Computed values

At the r2SCAN meta-GGA level, AgZnGa2 (P4/mmm) shows a unscreened plasma energy of free electrons of 10.06 eV, a least unscreened plasma energy over polarisations of 9.58 eV, a lowest plasmon of 13.43 eV, a plasmonic quality −ε1/ε2 at 633 nm of 1.3, a sunlight absorbed by an opaque piece of 14 % and a daylight through a 10 nm film of 14 %. According to r2SCAN meta-GGA, GeV (P213) has a unscreened plasma energy of free electrons of 3.45 eV, a lowest plasmon of 19.75 eV, a sunlight absorbed by an opaque piece of 46 %, a daylight through a 10 nm film of 22 % and a mean interband ε2 from 800 to 2500 nm of 32. According to r2SCAN meta-GGA, MnNbPd2 (P4/mmm) has a unscreened plasma energy of free electrons of 4.19 eV, a least unscreened plasma energy over polarisations of 3.89 eV, a lowest plasmon of 10.87 eV, a sunlight absorbed by an opaque piece of 42 %, a daylight through a 10 nm film of 11 % and a width of hyperbolic range of 0.00 eV. According to r2SCAN meta-GGA, Ag2AlSc (P63/mmc) has a unscreened plasma energy of free electrons of 4.32 eV, a least unscreened plasma energy over polarisations of 3.29 eV, a lowest plasmon of 11.97 eV, a sunlight absorbed by an opaque piece of 44 %, a daylight through a 10 nm film of 27 % and a width of hyperbolic range of 0.00 eV. At the r2SCAN meta-GGA level, B4ScTa (P6/mmm) shows a unscreened plasma energy of free electrons of 4.55 eV, a least unscreened plasma energy over polarisations of 3.78 eV, a lowest plasmon of 22.17 eV, a sunlight absorbed by an opaque piece of 44 %, a daylight through a 10 nm film of 21 % and a width of hyperbolic range of 0.00 eV. According to r2SCAN meta-GGA, ErPt (Pnma) has a unscreened plasma energy of free electrons of 4.13 eV, a least unscreened plasma energy over polarisations of 3.37 eV, a lowest plasmon of 13.61 eV, a sunlight absorbed by an opaque piece of 44 %, a daylight through a 10 nm film of 33 % and a width of hyperbolic range of 0.00 eV. At the r2SCAN meta-GGA level, Co3Ru (I4/mmm) shows a unscreened plasma energy of free electrons of 5.30 eV, a least unscreened plasma energy over polarisations of 4.78 eV, a lowest plasmon of 21.79 eV, a plasmonic quality −ε1/ε2 at 633 nm of 0.13, a sunlight absorbed by an opaque piece of 34 % and a daylight through a 10 nm film of 15 %. At the r2SCAN meta-GGA level, Ga2Ni5Zn (I4/mmm) shows a unscreened plasma energy of free electrons of 5.01 eV, a least unscreened plasma energy over polarisations of 3.92 eV, a lowest plasmon of 15.02 eV, a plasmonic quality −ε1/ε2 at 633 nm of 0.39, a sunlight absorbed by an opaque piece of 39 % and a daylight through a 10 nm film of 31 %. At the r2SCAN meta-GGA level, YZrCu6 (Pmm2) shows a unscreened plasma energy of free electrons of 3.94 eV, a least unscreened plasma energy over polarisations of 3.16 eV, a lowest plasmon of 13.74 eV, a plasmonic quality −ε1/ε2 at 633 nm of 0.27, a sunlight absorbed by an opaque piece of 38 % and a daylight through a 10 nm film of 31 %. At the r2SCAN meta-GGA level, AlLa2Ni6 (P-3m1) shows a unscreened plasma energy of free electrons of 3.36 eV, a least unscreened plasma energy over polarisations of 3.16 eV, a lowest plasmon of 12.66 eV, a plasmonic quality −ε1/ε2 at 633 nm of 0.09, a sunlight absorbed by an opaque piece of 41 % and a daylight through a 10 nm film of 22 %. According to r2SCAN meta-GGA, La2PtZn (P21/m) has a unscreened plasma energy of free electrons of 3.36 eV, a least unscreened plasma energy over polarisations of 3.19 eV, a lowest plasmon of 12.01 eV, a plasmonic quality −ε1/ε2 at 633 nm of 0.73, a sunlight absorbed by an opaque piece of 38 % and a daylight through a 10 nm film of 41 %. According to r2SCAN meta-GGA, B2GaMg2Pt5 (P4/mbm) has a unscreened plasma energy of free electrons of 4.83 eV, a least unscreened plasma energy over polarisations of 3.46 eV, a lowest plasmon of 15.91 eV, a plasmonic quality −ε1/ε2 at 633 nm of 0.08, a sunlight absorbed by an opaque piece of 40 % and a daylight through a 10 nm film of 27 %.